DFT results

crystal & symmetry & case & functional & ionization potential [eV] \\
\hline
AgHfO(PO4) & C2/c & (110) surface, ending in Ag (out of AgP) over O, P (out of AgP) and O, from the bulk band edges & DFT-r2SCAN & 6.3 \\
Fe1 Se2 & Pa$\bar{3}$ & (111) surface plane, terminated by a half-occupied layer of Fe, with Se beneath, from the bulk band edges & DFT-HSE06 & 6.5 \\
Hg1 O4 W1 & C2/c & (110) surface plane, terminated by a half-occupied layer of Hg, with O beneath, from the bulk band edges & DFT-r2SCAN & 7.3 \\
Bi1 Ca4 N1 Te1 & Cmcm & (010) surface plane, terminated by 2 Ca, with BiTe beneath, from the bulk band edges & DFT-HSE06 & 3.9 \\
Ba2 Ge1 S10 Sb4 & P4$_2$/mbc & (101) surface plane, S-terminated, with a half-occupied layer of Ba, a half-occupied layer of S, a half-occupied layer of Ba, SbS, Sb and SbS beneath, from the bulk band edges & r2SCAN+rVV10 & 4.8 \\
TlAgS & Pnma & (001) surface, ending in Ag over S, from the bulk band edges & DFT-r2SCAN & 3.9 \\
K1 S2 Sb1 & C2/c & (110) surface plane, K-terminated, with S beneath, from the bulk band edges & r2SCAN+rVV10 & 3.9 \\
As1 Se2 & C2/m & (001) surface plane, Se-terminated, with AsSe beneath, from the bulk band edges & r2SCAN+rVV10 & 4.9 \\
SrCoRuO6 & P312 & (11-20) surface, ending in half a plane of O over half a plane of O and O, from the bulk band edges & DFT-HSE06 & 6.5 \\
As8 Ga7 In1 & F$\bar{4}$3m & (110) surface plane, InGa$_3$As$_4$-terminated, with Ga$_4$As$_4$ beneath, from the bulk band edges & DFT-r2SCAN & 5.0 \\
BaSrHfSnO6 & F-43m & (100) surface, ending in BaSrO2 over HfSnO4, from the bulk band edges & DFT-r2SCAN & 4.4 \\
In1 S1 Sb1 & Cm & (010) surface plane, In1 S1 Sb1-terminated, with In1 S1 Sb1 beneath, from the bulk band edges & DFT-HSE06 & 5.2 \\